Computed values

- Co2Ru2MoNb (No. 8): OFR2 density of states N(E) averaged over approximately EF ± 0.4 eV 1.075 states/eV per atom